{"compound": "Y3Ni7Si2", "space_group": "R-3m", "method": "r2SCAN meta-GGA", "imaginary part of the interband dielectric function at 3 eV": 11, "imaginary part of the interband dielectric function at 5 eV": 7.5}
{"compound": "RuMn5V4", "space_group": "P4/mmm", "method": "r2SCAN meta-GGA", "imaginary part of the interband dielectric function at 0.5 eV": 55, "imaginary part of the interband dielectric function at 0.75 eV": 37, "imaginary part of the interband dielectric function at 1 eV": 23, "imaginary part of the interband dielectric function at 1.25 eV": 17, "imaginary part of the interband dielectric function at 1.5 eV": 23, "imaginary part of the interband dielectric function at 2 eV": 22}
{"compound": "γ′-AlNi3", "space_group": "Pm-3m", "method": "r2SCAN meta-GGA", "imaginary part of the interband dielectric function at 3 eV": 9.8, "imaginary part of the interband dielectric function at 5 eV": 7.7}
{"compound": "PdNbTi3", "space_group": "C2/m", "method": "r2SCAN meta-GGA", "imaginary part of the interband dielectric function at 0.5 eV": 101, "imaginary part of the interband dielectric function at 0.75 eV": 79, "imaginary part of the interband dielectric function at 1 eV": 56, "imaginary part of the interband dielectric function at 1.25 eV": 45, "imaginary part of the interband dielectric function at 1.5 eV": 29, "imaginary part of the interband dielectric function at 2 eV": 19}
{"compound": "HfAg3Zn12", "space_group": "P4/mmm", "method": "r2SCAN meta-GGA", "imaginary part of the interband dielectric function at 0.5 eV": 96, "imaginary part of the interband dielectric function at 0.75 eV": 68, "imaginary part of the interband dielectric function at 1 eV": 52, "imaginary part of the interband dielectric function at 1.25 eV": 55, "imaginary part of the interband dielectric function at 1.5 eV": 41, "imaginary part of the interband dielectric function at 2 eV": 25}
{"compound": "Pd8TeSe2", "space_group": "C2/m", "method": "r2SCAN meta-GGA", "imaginary part of the interband dielectric function at 3 eV": 11, "imaginary part of the interband dielectric function at 5 eV": 6.0}
{"compound": "NbV2S", "space_group": "Cmcm", "method": "r2SCAN meta-GGA", "imaginary part of the interband dielectric function at 3 eV": 20, "imaginary part of the interband dielectric function at 5 eV": 10}
{"compound": "Zn8Au3Sr3", "space_group": "C2/m", "method": "r2SCAN meta-GGA", "imaginary part of the interband dielectric function at 0.5 eV": 95, "imaginary part of the interband dielectric function at 0.75 eV": 63, "imaginary part of the interband dielectric function at 1 eV": 44, "imaginary part of the interband dielectric function at 1.25 eV": 32, "imaginary part of the interband dielectric function at 1.5 eV": 27, "imaginary part of the interband dielectric function at 2 eV": 15}
{"compound": "V3ScB8", "space_group": "P6/mmm", "method": "r2SCAN meta-GGA", "imaginary part of the interband dielectric function at 3 eV": 12, "imaginary part of the interband dielectric function at 5 eV": 7.9}
{"compound": "CsNaAu", "space_group": "I4/mmm", "method": "r2SCAN meta-GGA", "imaginary part of the interband dielectric function at 3 eV": 5.7, "imaginary part of the interband dielectric function at 5 eV": 2.9}
{"compound": "Co3FeHf4", "space_group": "I4/mmm", "method": "r2SCAN meta-GGA", "imaginary part of the interband dielectric function at 3 eV": 17, "imaginary part of the interband dielectric function at 5 eV": 12}
{"compound": "MgY3Sr3Te8", "space_group": "R-3m", "method": "r2SCAN+rVV10", "imaginary part of the interband dielectric function at 3 eV": 5.6, "imaginary part of the interband dielectric function at 5 eV": 9.2}
{"compound": "BiIn2", "space_group": "I4/mmm", "method": "r2SCAN+rVV10", "imaginary part of the interband dielectric function at 0.5 eV": 67, "imaginary part of the interband dielectric function at 0.75 eV": 66, "imaginary part of the interband dielectric function at 1 eV": 55, "imaginary part of the interband dielectric function at 1.25 eV": 44, "imaginary part of the interband dielectric function at 1.5 eV": 28, "imaginary part of the interband dielectric function at 2 eV": 22}
{"compound": "RhPtZnAl", "space_group": "F-43m", "method": "r2SCAN meta-GGA", "imaginary part of the interband dielectric function at 3 eV": 8.9, "imaginary part of the interband dielectric function at 5 eV": 5.6}
{"compound": "Ag5PtY6", "space_group": "Cmmm", "method": "r2SCAN meta-GGA", "imaginary part of the interband dielectric function at 0.5 eV": 70, "imaginary part of the interband dielectric function at 0.75 eV": 48, "imaginary part of the interband dielectric function at 1 eV": 22, "imaginary part of the interband dielectric function at 1.25 eV": 12, "imaginary part of the interband dielectric function at 1.5 eV": 6.9, "imaginary part of the interband dielectric function at 2 eV": 5.9}
{"compound": "Sc6Pd5Au", "space_group": "Cmmm", "method": "r2SCAN meta-GGA", "imaginary part of the interband dielectric function at 3 eV": 4.9, "imaginary part of the interband dielectric function at 5 eV": 13}